Simulation summary

| compound | case | method | remark | result |
|---|---|---|---|---|
| a-InGaO (In:Ga = 1:2) | O atom (bonded to 1 In and 2 Ga; 3.22 Å from the defect) at interstitial H (charge -1; as a hydroxyl; nearest metals Ga at 2.4 Å, Ga at 2.5 Å, Ga at 2.7 Å, Ga at 2.8 Å and In at 3.2 Å) | LAK on r2SCAN geometries | such values missed their lab check; a learned potential made the glass; it may ionize in a larger cell; metals trap two of the electrons, and in HSE06 such forms are almost never as stable as charge +1 | ¹⁷O quadrupolar coupling constant C_Q 4.96 MHz |
| a-InGaO (In:Ga = 2:1) | O atom (bonded to 2 In and 1 Ga; 3.71 Å from the defect) at an O vacancy (charge 0; the missing O was bonded to 2 In and 1 Ga; nearest metals In at 1.9 Å, In at 2.1 Å, Ga at 2.2 Å, In at 3.6 Å and In at 3.6 Å) | LAK on r2SCAN geometries | such values missed their lab check; a learned potential made the glass; it may ionize in a larger cell | ¹⁷O quadrupolar coupling constant C_Q 3.93 MHz |
| amorphous phase of In-Ga-Zn-O with 2:1:3 cation stoichiometry | O atom (bonded to 1 In, 1 Ga and 2 Zn; 3.71 Å from the defect) at interstitial H (charge +1; as a hydroxyl; nearest metals Zn at 2.4 Å, Zn at 2.5 Å, In at 2.5 Å, Ga at 2.7 Å and In at 2.7 Å) | LAK on r2SCAN geometries | such values missed their lab check; a learned potential made the glass; includes a lasting rearrangement of the glass; the sign means little, as η is near 1 | ¹⁷O quadrupolar coupling constant C_Q -3.10 MHz |
| amorphous In-Ga-Zn oxide (In:Ga:Zn = 4:1:1) | O atom (bonded to 4 In; 3.34 Å from the defect) at interstitial H (charge -1; as H on metal; nearest metals Zn at 1.7 Å, In at 1.8 Å, Ga at 2.8 Å, In at 3.3 Å and In at 3.4 Å) | HSE06 on r2SCAN geometries | such values missed their lab check; a learned potential made the glass; usually not the lowest form at this charge | ¹⁷O quadrupolar coupling constant C_Q -3.53 MHz |
| amorphous phase of In-Ga-Zn-O with 1:3:6 cation stoichiometry | O atom (bonded to 1 Ga and 3 Zn at 1.85 to 2.08 Å), pristine, quenched model 5 | r2SCAN | such values missed their lab check; a learned potential made the glass | ¹⁷O quadrupolar coupling constant C_Q -3.45 MHz; quadrupolar asymmetry parameter η_Q 0.35 |
| amorphous phase of In-Ga-Zn-O with 2:3:1 cation stoichiometry | O atom (bonded to 1 In, 1 Ga and 1 Zn; 2.89 Å from the defect) at an O vacancy holding one H (charge +1; as H on metal; the missing O was bonded to 1 In, 2 Ga and 1 Zn; nearest metals Ga at 1.8 Å, Zn at 2.2 Å, In at 2.4 Å, Ga at 3.1 Å and Zn at 3.5 Å) | LAK on r2SCAN geometries | such values missed their lab check; a learned potential made the glass; includes a lasting rearrangement of the glass | ¹⁷O quadrupolar coupling constant C_Q 6.33 MHz |
| a-InZnO (In:Zn = 1:5) | O atom (bonded to 4 Zn; 3.33 Å from the defect) (the higher in coupling of 2 such) at an O vacancy (charge 0; the missing O was bonded to 1 In and 3 Zn; nearest metals Zn at 1.7 Å, Zn at 1.7 Å, Zn at 1.7 Å, In at 2.5 Å and In at 3.4 Å) | LAK on r2SCAN geometries | such values missed their lab check; a learned potential made the glass; the sign means little, as η is near 1 | ¹⁷O quadrupolar coupling constant C_Q 1.65 MHz |
| amorphous phase of In-Ga-Zn-O with 3:2:1 cation stoichiometry | O atom (bonded to 1 In and 2 Ga; 2.69 Å from the defect) at an O vacancy holding one H (charge +1; as H on metal; the missing O was bonded to 2 In and 2 Ga; nearest metals Ga at 1.8 Å, Ga at 2.1 Å, In at 2.5 Å, In at 2.6 Å and In at 3.6 Å) | LAK on r2SCAN geometries | such values missed their lab check; a learned potential made the glass | ¹⁷O quadrupolar coupling constant C_Q 3.96 MHz |
| In2O3 with an amorphous structure | O atom (bonded to 4 In; 3.82 Å from the defect) at interstitial H (charge -1; as a hydroxyl; nearest metals In at 2.6 Å, In at 2.7 Å, In at 2.7 Å, In at 2.9 Å and In at 3.5 Å) | LAK on r2SCAN geometries | such values missed their lab check; a learned potential made the glass; it may ionize in a larger cell; metals trap two of the electrons, and in HSE06 such forms are almost never as stable as charge +1; includes a lasting rearrangement of the glass | ¹⁷O quadrupolar coupling constant C_Q 2.31 MHz |
| amorphous Ga-Zn oxide (Ga:Zn = 1:2) | O atom (bonded to 1 Ga and 3 Zn at 1.91 to 2.09 Å), defect-free, quenched sample 3 | r2SCAN | such values missed their lab check; a learned potential made the glass | ¹⁷O quadrupolar coupling constant C_Q -3.86 MHz; quadrupolar asymmetry parameter η_Q 0.77 |
| a-GaZnO (Ga:Zn = 1:1) | O atom (bonded to 2 Ga and 1 Zn; 3.25 Å from the defect) at an O vacancy (charge 0; the missing O was bonded to 2 Ga and 1 Zn; nearest metals Ga at 1.4 Å, Zn at 1.8 Å, Ga at 2.0 Å, Zn at 3.1 Å and Zn at 3.2 Å) | LAK on r2SCAN geometries | such values missed their lab check; a learned potential made the glass | ¹⁷O quadrupolar coupling constant C_Q -3.00 MHz |
| a-GaZnO (Ga:Zn = 2:1) | O atom (bonded to 2 Ga and 1 Zn at 1.85 to 1.98 Å) (the higher in coupling of 2 such), pristine, quenched model 3 | HSE06 on r2SCAN geometries | such values missed their lab check; a learned potential made the glass | ¹⁷O quadrupolar coupling constant C_Q 5.86 MHz |
| amorphous phase of In-Ga-Zn-O with 1:1:2 cation stoichiometry | O atom (bonded to 1 Ga and 2 Zn; 3.82 Å from the defect) at an O vacancy (charge +2; the missing O was bonded to 4 Zn; nearest metals Zn at 2.2 Å, Zn at 2.5 Å, Zn at 2.6 Å, Ga at 3.3 Å and Ga at 3.6 Å) | HSE06 on r2SCAN geometries | such values missed their lab check; a learned potential made the glass | ¹⁷O quadrupolar coupling constant C_Q 3.68 MHz |
| a-InGaO (In:Ga = 1:5) | O atom (bonded to 1 In and 2 Ga at 1.80 to 2.46 Å), pristine, quenched model 6 | r2SCAN | such values missed their lab check; a learned potential made the glass | ¹⁷O quadrupolar coupling constant C_Q -4.90 MHz; quadrupolar asymmetry parameter η_Q 0.80 |
| amorphous In-Ga-Zn oxide (In:Ga:Zn = 10:1:1) | O atom (bonded to 4 In and 1 Zn; to 3 In without the defect; 3.55 Å from the defect) at an O vacancy holding one H (charge -1; as H on metal; the missing O was bonded to 2 In and 1 Ga; nearest metals In at 1.6 Å, In at 2.1 Å, Ga at 2.4 Å, Zn at 3.6 Å and In at 3.9 Å) | LAK on r2SCAN geometries | such values missed their lab check; a learned potential made the glass; it may ionize in a larger cell; metals trap two of the electrons, and in HSE06 such forms are almost never as stable as charge +1 | ¹⁷O quadrupolar coupling constant C_Q 3.76 MHz |
| InGaZnO4 with an amorphous structure | O atom (bonded to 1 In, 1 Ga and 1 Zn; 2.83 Å from the defect) at an O vacancy with one H 2.3 Å away (charge -1; as H on metal; the missing O was bonded to 3 In and 1 Ga; the metals nearest to the vacant site are In at 1.9 Å, In at 1.9 Å, Ga at 2.1 Å, In at 2.6 Å and Ga at 3.6 Å) | r2SCAN | such values missed their lab check; a learned potential made the glass; it may ionize in a larger cell; metals trap two of the electrons, and in HSE06 such forms are almost never as stable as charge +1; the sign means little, as η is near 1 | ¹⁷O quadrupolar coupling constant C_Q -5.60 MHz; quadrupolar asymmetry parameter η_Q 0.98 |